compound  system  method  remark  result
ABC-type thermal ALD of Rh on Rh(111) with Rh(acac)(cod) (A), O2 (B) and NH3 (C)  doses: 10 Pa for 2 s then 100 Pa for 10 s then 100 Pa for 10 s, with 5 s purges, acac: acetylacetonate, cod: 1,5-cyclooctadiene  a mean-field microkinetic model on rev-vdW-DF2 (worse than guessing on published processes)  this model missed its lab check; the model has no sink for the precursor's carbon, so any that stays limits growth; self-limited growth  net Rh gain per ALD cycle at a substrate temperature of 200 °C 1.9 atoms/nm²; net Rh gain per ALD cycle at a substrate temperature of 300 °C 1.8 atoms/nm²; net Rh gain per ALD cycle at a substrate temperature of 400 °C 1.7 atoms/nm²
thermal ALD of RhSi on Si-terminated MnP-type RhSi(011) (b < a < c) using Rh(CH2CHCH2)3 followed by SiH3N(CH3)2  doses: 10 Pa for 2 s then 100 Pa for 10 s, with 5 s purges  a mean-field microkinetic model on rev-vdW-DF2 (worse than guessing on published processes)  this model missed its lab check; growth from the precursor alone may be false; the precursor already loosens a ligand as it lands; the model has no sink for the precursor's carbon, so any that stays limits growth; self-limited growth  net Rh gain per ALD cycle at a substrate temperature of 300 °C 3.1 atoms/nm²; net Si gain per ALD cycle at a substrate temperature of 300 °C 4.1 atoms/nm²